{"compound": "wurtzite gallium nitride", "system": "pair made of F incorporated on the N sublattice and Mn incorporated on the Ga sublattice, charge -1, spin 5/2, about C1 symmetry, nucleus: Ga with 4 N at 1.92 to 1.95 Å, 3.24 Å from the atom with the most spin", "method": "PBEsol on HSE06 geometries", "remark": "the isotropic part lacks core polarization", "isotropic hf interaction constant a of ⁶⁹Ga [MHz]": 14.1, "⁶⁹Ga anisotropic hyperfine parameter b (A∥ = a + 2b) [MHz]": 0.77}